r²SCAN predicts that the (001) surface of As2 Ca1 Pd1 in Cmcm (9.3 Å film) has an electron work function of 4.06 eV.

r²SCANh predicts that In3 N1 P2 in P3m1 has a theoretical largest spacing between adjacent energy levels near the Fermi level of 0.224 eV and a theoretical gap between the highest occupied and lowest unoccupied levels of 0.224 eV.

MS-B86bl gives the (112̄0) surface of Al1 In3 Sb4 in P3m1 (4.5 Å film) an ionisation energy of 5.06 eV.

r²SCAN gives a neutral Sb vacancy in In4P3Sb in Pmm2 (32-atom cell) an average outward relaxation of the first-neighbor shell around the defect of -0.281 Å and a maximum displacement of a host atom from its unrelaxed position of 0.646 Å.

r²SCAN gives the (010) surface of Ca1 Se3 Sn2 in C2/m (6.3 Å film) an average nearest-neighbor distance of 2.933 Å, a slab thickness between the outermost nuclei of 4.051 Å and a minimum interatomic distance of 2.931 Å.

r²SCAN+SOC gives a niobium substitutional on scandium in C1 Sc2 in P3̄m1 (1 in 18) (remark: doubtful: it includes the strain energy of another functional's geometry) a substitution energy of 0.38 eV.

PET-MAD-S 1.6 (machine-learned potential) gives Al2 Ga1 N5 Sc2 in R3̄m a GH of 151.4 GPa, a modulus of elasticity (Hill average) of 371.8 GPa, a stiffness matrix element C11 of 474.6 GPa, a stiffness matrix element C12 of 134.0 GPa, a stiffness matrix element C13 of 78.11 GPa and a stiffness matrix element C33 of 516.5 GPa.

r²SCAN predicts that Zn substituting for Pt in PtAg3 in Pm-3m (1 in 8) has a lattice parameter along the a axis of 4.048 Å, an avg. dopant–NN distance (12 neighbors) of 2.852 Å and a change in average atomic volume of -0.282 %.

r²SCAN+D3(BJ) gives a selenium substitutional on antimony in rhombohedral Sb₂Te₃ in R3̄m (1 in 14) a substitution energy of 1.23 eV.

HSE12s predicts that the (10-10) surface of Ti3Nb3Ge2Si in P-62m (17.7 Å film) has a theoretical band gap Eg of 0.00 eV.

SG4 predicts that the (101̄0) surface of Al5 Ni1 Sc3 in P6̄2m (11.6 Å film) (remark: doubtful: it includes the strain energy of another functional's geometry) has a γ_surf of 1.71 J/m².

MACE-MPA-0 (machine-learned potential) predicts that SnPb2TeO4Br2 in Amm2 has a bulk modulus K of 46 GPa.

PET-OMat-S (machine-learned potential) predicts that a ruthenium substitutional on cobalt (12-fold site) in Al5 Co2 in P6₃/mmc (1 in 8) has a substitution energy of -0.43 eV.

PET-OMat-S (machine-learned potential) gives Nb1 Ni1 Si2 Zr1 in C2/m a GH of 95.60 GPa, a modulus of elasticity (Hill average) of 241.9 GPa, a ν_VRH of 0.265, a polycrystalline longitudinal sound velocity of 6.781 km s⁻¹, a shear sound speed (polycrystalline) of 3.833 km s⁻¹ and an elastic Debye temperature θD of 511.7 K.

LDA gives Ir1 Rh1 Sn1 in Pnma (remark: doubtful: it includes the strain energy of another functional's geometry) a ΔH_mix relative to Rh₂Sn (Pnma) and Ir₂Sn (Pnma) of 3.657 meV/atom.

v2-sregTM gives the (100) surface of Sc5SeS5 in C2/m (5.5 Å film) an electronic density of states near the Fermi level (within about 0.2 eV) of 0.456 states/eV per atom.

HSE06 predicts that LuCuPbSe3 in Cmcm has a theoretical band gap Eg of 1.82 eV.

GAM predicts that an iron substitutional on cobalt in Al1 Co2 U2 in P4/mbm (1 in 12) has an electronic density of states near the Fermi level (within about 0.4 eV) of 2.446 states/eV per atom.

r²SCAN gives a hydrogen substitutional on oxygen in C2 Fe1 Li1 O6 in R3̄ (1 in 24) (remark: not the ground state) a M_tot per cell of 19 μB and a largest on-site spin moment of 4.093 μB.

PET-OMAD-S (machine-learned potential) predicts that Hf substituting for Ti in MgTiCu4In2 in P4/mmm (1 in 4) has a substitution energy of -0.16 eV.

HSE06 predicts that a neutral gallium antisite on the aluminum site (site 1 of 2) in Al1 Ga1 Sb2 in C222 (24-atom cell) has a theoretical largest spacing between adjacent energy levels near the Fermi level of 1.079 eV and a theoretical gap between the highest occupied and lowest unoccupied levels of 1.079 eV.

HSE06 predicts that a neutral fluorine interstitial defect in Cd4 S1 Se3 in Pmm2 (32-atom cell) has a theoretical largest spacing between adjacent energy levels near the Fermi level of 1.662 eV and a theoretical gap between the highest occupied and lowest unoccupied levels of 0.000 eV.

PBEsol gives a germanium substitutional on aluminum (next to 3 P and 1 Sb) in Al2 Ga2 P3 Sb1 in P3m1 (25% Ge) a theoretical gap between the highest occupied and lowest unoccupied levels of 0.000 eV.

PBEsol gives a neutral Ga-on-Pt antisite (site 1 of 4) in Ca2Pt7GaP3 in I-4m2 (26-atom cell, from the pure elements) a ΔEf of 0.88 eV.

MACE-MPA-0 (machine-learned potential) gives rhombohedral perovskite BiAlO₃ a ΔEf of -2.23 eV per atom.

HSE06 gives Ba1 Ca1 P2 Sn1 in Cmc2₁ a ρ of 4.188 g/cc, an average nearest-neighbor distance of 2.797 Å, a lattice parameter along the a axis of 4.000 Å, a b of 17.47 Å, a cell length c of 8.128 Å and a mean interatomic distance between phosphorus and its 3 nearest neighbouring atoms of 2.759 Å.

r²SCAN+rVV10 predicts that Pb substituting for Cu in BaCu2O2 in I41/amd (1 in 12) has a substitution energy of 1.13 eV.

OFR2 gives Pd1 Se1 in P4₂/m (remark: doubtful: it includes the strain energy of another functional's geometry) a ΔEf of -0.36 eV per atom.

r²SCAN predicts that the (110) surface of NbW2Mo in F-43m (4.5 Å film) has an average nearest-neighbor distance of 2.601 Å, a slab thickness between the outermost nuclei of 2.388 Å and a minimum interatomic distance of 2.569 Å.

PBEsol predicts that a neutral vacancy on the scandium sublattice (next to 1 Ga and 5 Te) in Ga1 Sc5 Te4 in I4/m (30-atom cell, from the pure elements) has a ΔEf of 1.48 eV.

HSE06 predicts that La1 P2 Sc1 in R3̄m has an electronic density of states near the Fermi level (within about 0.2 eV) of 0.074 states/eV per atom.

HSE06 predicts that the (010) surface of S1 Sc5 Se4 in Immm (10.7 Å film) has an electronic density of states near the Fermi level (within about 0.2 eV) of 0.515 states/eV per atom.